DFT results

compound & symmetry & system & functional & remark & result \\
\hline
V4C3 & Cmmm & neutral H interstitial, 28-atom cell, C-rich & DFT (LDA) & doubtful: it includes the strain energy of another functional's geometry & defect formation energy -0.97 eV \\
La3Ir8In & R3m & Ge substituting for In, 1 in 4 & DFT-PBEsol & - & near-Fermi-level density of states (DOS, window half-width ≈ 0.4 eV) 0.870 states/eV per atom \\
Mg₂Au₉ & C2/m, No. 12 & (001) slab, 12.4 Å thick film & DFT-PBEsol & - & near-Fermi-level density of states (DOS, window half-width ≈ 0.2 eV) 0.310 states/eV per atom \\
Ag₈SF₆ & R-3, No. 148 & O incorporated on the F sublattice (O_F), 1 in every 12 substituted & DFT-HSE06 & doubtful: it includes the strain energy of another functional's geometry & substitution energy E_sub 3.23 eV \\